DFT results

We ran r²SCAN on a (110)-oriented surface of B19 MoPt (t_film = 8.1 Å) and found that its electron work function is 4.54 eV.
When a (100) thin film of MgY2S3 (roughly 8 Å in thickness, a {110} face of the cubic parent, outermost yttrium substituted with scandium) is calculated with HSE, the electron work function is 2.92 eV.
We ran optB88-vdW on a (001)-oriented surface of monoclinic Au3Ag2In (P2/m, monoclinic) (t_film = 12.8 Å) (remark: doubtful: the k-mesh, or the interpolation on it, may be too coarse) and found that its electron work function is 4.74 eV.
When a (100)-oriented surface of tetragonal FeRhCu2 (I-4m2, tetragonal) (t_film = 3.7 Å) is calculated with r²SCAN, the electron work function is 4.65 eV.
When the (11-20) surface of AgInSn (R3m) (8.4 Å film) is calculated with HSE, the electron work function is 4.08 eV.
We ran WC on a (001) thin film of Au6Ag5In (~12 Å slab cut parallel to {110} of the tetragonal parent structure, with Cu occupying the outermost Au sites) and found that its electron work function is 4.07 eV.
When a (110)-oriented surface of tetragonal In2SbTe (P4/mmm, tetragonal) (t_film = 9.1 Å) is calculated with r²SCAN (remark: doubtful), the electron work function is 4.37 eV.
We ran GGA-PBEsol on the (11-20) surface of WC-type ZrSe (P-6m2) (5.3 Å film) and found that its electron work function is 3.76 eV.